crystal & symmetry & system & method & remark & result \\
\hline
H-transfer step from adsorbed HCO to the Ru(10$\bar{1}$1) surface, HCO* → CO* + H* & - & - & harmonic transition-state theory on rev-vdW-DF2 & this method missed its lab check on barriers & log10(k$_{1}$/s⁻¹), forward step, T = 200 °C 9.0; log10(k$_{1}$/s⁻¹), forward step, T = 300 °C 9.8; log10(k$_{1}$/s⁻¹), forward step, T = 400 °C 10.4; log10 of the site-normalized backward rate constant in s⁻¹ at unit coverages, 300 °C 2.1 \\
a-In–Ga–Zn–O with cation ratio In:Ga:Zn = 2:2:1 & - & O atom (bonded to 2 In and 1 Ga; 2.78 Å from the defect) at interstitial H (charge -1; as H on metal; nearest metals Ga at 1.6 Å, Ga at 2.4 Å, Zn at 2.5 Å, Zn at 3.0 Å and In at 3.5 Å) & HSE06 on r2SCAN geometries & such values missed their lab check; a learned potential made the glass; usually not the lowest form at this charge; includes a lasting rearrangement of the glass & NQCC C_Q for ¹⁷O 5.64 MHz \\
the reaction Rh(Me-amd)(CO)* → Rh(Me-amd)* + CO* on Al/Rh-terminated RhAl(110) & - & Me-amd: N,N'-dimethylacetamidinate & harmonic transition-state theory on optB88-vdW//rev-vdW-DF2 & the same calculation in rev-vdW-DF2 missed its lab check on barriers & log10(k$_{1}$/s⁻¹), forward step, T = 200 °C 4.7; log10(k$_{1}$/s⁻¹), forward step, T = 300 °C 6.2; log10(k$_{1}$/s⁻¹), forward step, T = 400 °C 7.2; log10 of the site-normalized backward rate constant in s⁻¹ at unit coverages, 300 °C 10.4 \\
the reaction Al(iPr-amd)(CH3)* → Al(iPr-amd)* + CH3* on Cu(111) & - & iPr-amd: N,N'-diisopropylacetamidinate & rev-vdW-DF2 & this method missed its lab check & activation barrier relative to the adsorbed reactant 0.65 eV \\
adsorbed CH$_{2}$CHCHCH$_{2}$ on Mo(110) & - & - & detailed balance with unit sticking on rev-vdW-DF2 & this method missed its lab check on binding energies & log₁₀ of the desorption rate coefficient in s⁻¹ at 200 °C -13.1; log₁₀ of the desorption rate coefficient in s⁻¹ at 300 °C -7.6; log₁₀ of the desorption rate coefficient in s⁻¹ at 400 °C -3.7 \\
wurtzite AlN with La on 8.33% of the cation sites & - & stress-free, one quasi-random Al44La4N48 cell, uniform polarization reversal through the layered hexagonal structure & r2SCAN+rVV10 & - & volume per cation site (TS) 21.25 Å3; c/a (TS) 1.287; calculated band-gap energy (at the transition state) 2.87 eV \\
low-density amorphous structure of InGaZnO$_{4}$ at 5.24 grams per cubic centimetre & - & O atom (bonded to 3 Ga and 1 Zn; to 2 Ga and 1 Zn without the defect; 2.73 Å from the defect) at an O vacancy holding two H (charge 0; as two H on metals; the missing O was bonded to 2 In and 2 Zn; nearest metals In at 1.9 Å, In at 2.2 Å, Zn at 2.3 Å, Zn at 2.3 Å and Ga at 3.4 Å) & LAK on r2SCAN geometries & such values missed their lab check; a learned potential made the glass & NQCC C_Q for ¹⁷O 3.24 MHz \\
rutile-phase TiO$_{2}$ containing 2 Al in place of Ti and 1 vacant O site per 16 formula units & - & lowest arrangement found, (101) film at 0% biaxial strain, space group Fmm2 & r2SCAN+rVV10 & not checked against measurements; functionals give different space groups; for one orientation of the dopants & average Al bond length 1.901 angstrom; shortest bond distance involving aluminum 1.865 angstrom; effective number of neighbours coordinating aluminum 5.9; maximum aluminum offset with respect to its site in the ideal structure 0.07 angstrom; average Ti bond length 1.936 angstrom; shortest bond distance involving titanium 1.752 angstrom \\
amorphous In-Ga-Zn oxide (In:Ga:Zn = 1:3:6) & - & O atom (neighbours Zn at 1.97 Å (which has 4 O), Zn at 2.00 Å (4 O), In at 2.03 Å (5 O); 2.81 Å from the defect) at an O vacancy (charge 0; the missing O was bonded to 1 In, 2 Ga and 1 Zn; nearest metals Ga at 1.6 Å, Ga at 1.7 Å, Zn at 1.8 Å, In at 2.8 Å and Ga at 3.2 Å) & LAK on r2SCAN geometries & such values missed their lab check; a learned potential made the glass & NQCC C_Q for ¹⁷O 5.19 MHz; electric-field-gradient (EFG) asymmetry η 0.26 \\
CoSi$_{2}$ & Fm$\bar{3}$m, No. 225 & Li$_{\mathrm{Co}}$, chemical-potential range limited by precipitation of the pure elements or by vacancies forming spontaneously, without other compounds as competing phases & optB86b-vdW on r2SCAN geometries & not checked against measurements & Li impurity formation energy in the Co-rich limit, referenced to bulk Li 2.32 eV; Li impurity formation energy in the Si-rich limit, referenced to bulk Li 0.98 eV \\
an isolated pair of neutral Mg and Cr atoms & - & lowest electronic state found, relative to the separate atoms & scalar-relativistic Hartree-Fock & not checked against measurements & interaction energy at a separation of 1 Å 67.29 eV; interaction energy at a separation of 1.1 Å 44.36 eV; interaction energy at a separation of 1.2 Å 29.64 eV; interaction energy at a separation of 1.3 Å 20.38 eV; interaction energy at a separation of 1.4 Å 14.44 eV; interaction energy at a separation of 1.5 Å 10.50 eV \\
Al & Fm$\bar{3}$m, No. 225 & phosphorus atoms randomly occupying aluminum lattice sites, c = 2.9/100 per lattice site & PBEsol & - & minimum interatomic distance r$_{min}$ for P-P pairs 3.17 angstrom; shortest P–Al distance 2.48 angstrom; minimum interatomic distance r$_{min}$ for Al-Al pairs 2.73 angstrom \\
amorphous In-Ga mixed oxide with a molar In-to-Ga ratio of 3:1 & - & In atom (bonded to 5 O at 2.04 to 2.35 Å), no defects, quench #3 & r²SCAN & such values missed their lab check, which had only other elements; a learned potential made the glass; the sign means little, as η is near 1 & indium-115 quadrupolar coupling C_Q -264 MHz; electric-field-gradient (EFG) asymmetry η 0.94 \\
Sr-site-substituted SrTiO$_{3}$ in the perovskite structure (3 Ba per 4 f.u.) & - & lowest arrangement found, (001) film clamped to the lattice of SrVO3, space group P4mm, pseudocubic axes a ≤ b & PBEsol & not checked against measurements; functionals give different forms of the perovskite cell; for one orientation of the dopants & a-axis lattice constant 3.811 angstrom; unit-cell edge length b 3.811 angstrom; lattice parameter c 4.266 angstrom; formula unit volume V$_{fu}$ 61.94 Å3; average inter-octahedral bond angle at the shared anions 169.4 deg \\
free-standing ($\bar{1}$11) slab of monoclinic (P21/c) HfO$_{2}$ with 5 cation layers & - & HCl uptake: 1 per 44 Å² per face & r2SCAN+rVV10 & not checked against measurements & average metal–OH bond length of surface μ_2-OH 2.15 angstrom; average Bader charge of surface OH bonded to 2 cations -0.67 e \\
BaNi$_{2}$P$_{2}$ & I4/mmm, No. 139 & r2SCAN lattice parameters and atomic positions & PBEsol + Boltzmann transport with a constant mean free path & the same calculation in r2SCAN missed its lab check; so anisotropic that a polycrystal's value can lie far from the mean & apparent Hall density at T = 295 K based on the magnitude of the average R$_{H}$ 12.4 ×10²² cm⁻³; Hall mobility per nm of mean free path at 295 K 0.493 cm² V⁻¹ s⁻¹ \\
O_Mo defect 1.7 Å beneath the Si-terminated hexagonal MoSi$_{2}$(10$\bar{1}$1) surface & - & oxygen relaxes away from the ideal site & rev-vdW-DF2 & metastable, as the impurity lies lower away from the site & vertical position of O above the clean surface's outermost atoms 0.22 angstrom; distance of O from the ideal lattice position 2.37 angstrom; nearest-neighbor O–Si distance 1.70 angstrom; Bader charge of the oxygen atom -1.59 e; greatest distance moved by a host atom 0.35 angstrom \\
breaking of the Si-Ge bond in a cluster model of SiGe, SiH$_{2}$(OH)-Ge(SiH$_{3}$)$_{3}$, on reaction with F⁻ in the aqueous phase & - & associative pathway, 3 additional explicit waters, etchant concentration 1 mol/L & r2SCAN-D4/SMD//B3LYP-D4 & this method missed its lab check; ωB97M-V's barriers for Ge and SiGe are far above those from measured etch rates & activation free energy at 25 °C (largest rise from the reactants or any earlier minimum) 42.0 kJ mol⁻¹; log10 of the reaction rate per bond in 1/s from the Eyring equation at 25 °C with 1 M etchant 5.4 \\
loss of H⁺ from [Sn(OH)$_{3}$(H$_{2}$O)$_{3}$]⁺ to give [Sn(OH)$_{4}$(H$_{2}$O)$_{2}$] in water & - & - & LC-ωPBE-D3(BJ)/SMD//B3LYP-D4 with no outer waters and a literature proton hydration energy & the same calculation in ωB97M-V/SMD missed its lab check; the method's mean absolute error on like measurements is 4.1 log units & pK_a at 25 °C 1.5 \\
isolated neutral Rb–La atom pair & - & positive sign corresponds to δ+ on La, lowest electronic state obtained & scalar-relativistic r2SCAN & - & dipole moment with the atoms 0.35 Å apart -4.23 D; dipole moment with the atoms 0.4 Å apart -0.09 D; dipole moment with the atoms 0.45 Å apart -1.03 D; dipole moment with the atoms 0.5 Å apart -0.97 D; dipole moment with the atoms 0.6 Å apart -0.80 D; dipole moment with the atoms 0.7 Å apart 0.14 D \\
beta-Si3N4 & P63/m & Si on N's site next to a vacancy of N, charge +2, on the N site with 3 Si at 1.73 to 1.74 Å and the N site with 3 Si at 1.73 Å, atom: Si with 1 N at 1.91 Å and 3 Si at 2.18 to 2.19 Å, part of the defect & r2SCAN ΔSCF & such values missed their lab check; the frozen core may make Si's shifts 10 to 20% too large & Si 2p core-level shift relative to the perfect crystal -2.11 eV; initial-state Si 2p binding-energy shift with respect to the pristine crystal -1.47 eV; ΔE$_{B}$(Si 2p) due to final-state effects (vs. the pristine host) -0.64 eV \\
gas-phase dissociative ionization e⁻ + Cu(acac)(NCMe) → Cu(acac) + MeCN⁺ + 2 e⁻ & - & NCMe: acetonitrile, acac: acetylacetonato & r2SCAN-D4//ωB97X-D3(BJ) & not checked against measurements & thermochemical threshold at 0 K 13.15 eV \\
beta-MgAgSb & - & r2SCAN lattice parameters and atomic positions & r2SCAN with spin–orbit coupling + Boltzmann transport with a constant mean free path & the same calculation in r2SCAN missed its lab check & low-field ordinary Hall constant at 295 K for a field applied along the a direction (positive if hole-like) 12.7 ×10⁻¹⁰ m³/C; low-field ordinary Hall coefficient R$_{H}$ at 295 K for B ∥ c -2.24 ×10⁻¹⁰ m³/C; orientationally averaged weak-field ordinary Hall coefficient at 295 K 7.75 ×10⁻¹⁰ m³/C \\
pre-reaction complex of the gas-phase ligand exchange Ta(CH$_{3}$)$_{3}$Cl$_{2}$ + SiH$_{2}$Cl$_{2}$ → Ta(CH$_{3}$)$_{2}$Cl$_{3}$ + SiH$_{2}$ClCH$_{3}$ & - & in the singlet electronic state & PW6B95-D3(BJ)//ωB97X-D3(BJ) & not checked against measurements & H(298 K) − ΣH(free reactants, 298 K) -15.3 kJ mol⁻¹ \\
wurtzite-structure GaN with 33.3% of its cation sites occupied by Lu & - & zero stress, one Ga$_{32}$Lu$_{16}$N$_{48}$ SQS supercell, coherent switching path through the planar layered-hexagonal structure & r²SCAN & the same calculation in r2SCAN+rVV10 missed its lab check; real films switch at far lower fields & forward-switching intrinsic E$_{c}$, from the steepest gradient of the energy–polarization path 22.5 MV/cm; ideal coercive field from the steepest point of the switching energy profile, backward 22.5 MV/cm \\
gaseous Mo(C6H6)(CO)3 & - & 10 Pa in a N$_{2}$ background of 100 Pa & unimolecular rate theory on ωB97M-V//PBE0-D3(BJ) & this method missed its lab check on main-group rates & decadic logarithm of the maximum total rate coefficient for single-step unimolecular decomposition in s⁻¹ at 100 °C -9.9; decadic logarithm of the maximum total rate coefficient for single-step unimolecular decomposition in s⁻¹ at 200 °C -3.9; decadic logarithm of the maximum total rate coefficient for single-step unimolecular decomposition in s⁻¹ at 300 °C 0.0; decadic logarithm of the maximum total rate coefficient for single-step unimolecular decomposition in s⁻¹ at 400 °C 2.7; T at which k$_{uni}$,max = 0.01 s⁻¹ (upper bound, all one-step unimolecular decomposition channels) 245 °C \\
one Au atom on free-standing monolayer 1H-WS2 with O in place of one S of the upper face & - & at the transition state for passing through & r2SCAN+rVV10 & - & height above the mid-plane of the sheet -0.13 angstrom; Au Bader charge -0.24 e; m$_{Hirshfeld}$(Au) 0.08 μB; total magnetisation 1 μB; shortest Au–S interatomic distance 2.33 angstrom; shortest Au–W interatomic distance 2.41 angstrom \\
HfCl$_{4}$ adsorbed on OH-terminated Si(111), with one OH on each top Si atom & - & molecular adsorbate, areal density 0.87 nm⁻² & rev-vdW-DF2//r2SCAN+rVV10 & not checked against measurements; an idealized termination & adsorption energy, defined as E(adsorbate/surface) − E(surface) − E(free adsorbate) -0.95 eV \\
gaseous AlBr & - & - & PBE0-D3(BJ) & - & Al-Br bond distance, center to ligand 2.313 angstrom; IAO net atomic charge on the central aluminum atom 0.33 e; Q$_{Bader}$ of the central Al 0.83 e \\
fluorinated silicate glass (SiOF) containing 7 at.% F (Si$_{36}$F$_{8}$O$_{68}$ cell) & - & one He atom, at the diffusion-path bottleneck for a single cell, surrounding ring of 9 Si and 9 O, nearest atom of the undisturbed glass 1.73 Å from the centre, closest gas–glass pair He–F at 2.23 Å & rev-vdW-DF2 on r2SCAN+rVV10 geometries & not checked against measurements; the glass is a bond-switching model & percolation barrier for permeation through the glass, measured from the free gas 0.27 eV; diffusion barrier (highest point on the lowest-barrier path through the glass, relative to the lowest-energy site) 0.33 eV \\
TaN & P$\bar{6}$m2, No. 187 & WC structure, under uniaxial compressive stress along [10$\bar{1}$0] & r²SCAN & - & lateral strain normal to both the load axis and [$\bar{1}$2$\bar{1}$0] at 12% axial compression 1.4 %; lateral strain normal to both the load axis and [$\bar{1}$2$\bar{1}$0] at 14% axial compression 1.5 %; lateral strain normal to both the load axis and [$\bar{1}$2$\bar{1}$0] at 16% axial compression 1.4 %; lateral strain normal to both the load axis and [$\bar{1}$2$\bar{1}$0] at 16.6% axial compression 1.3 %; lateral strain normal to both the load axis and [$\bar{1}$2$\bar{1}$0] at 18% axial compression 0.6 %; lateral strain normal to both the load axis and [$\bar{1}$2$\bar{1}$0] at 20% axial compression -4.7 % \\
Ge & Fd$\bar{3}$m, No. 227 & recoil event initiated on the germanium sublattice, E$_{PKA}$ = 20.6 eV, one run, T = 0 K, 144 atoms, CN = 4 (Ge), initial velocity along [-1 0.19 0], 47° off the PKA→bonded neighbor vector, impact parameter b = 1.5 Å to Ge 4.5 Å ahead & r2SCAN molecular dynamics & - & kinetic energy of the primary knock-on atom at 58.25 fs 5.87 eV; kinetic energy of the primary knock-on atom at 89.33 fs 0.34 eV; kinetic energy of the primary knock-on atom at 131.09 fs 0.07 eV; kinetic energy of the primary knock-on atom at 200.33 fs 0.59 eV; kinetic energy of the primary knock-on atom at 301.17 fs 0.46 eV; kinetic energy of the primary knock-on atom at 446.43 fs 0.03 eV \\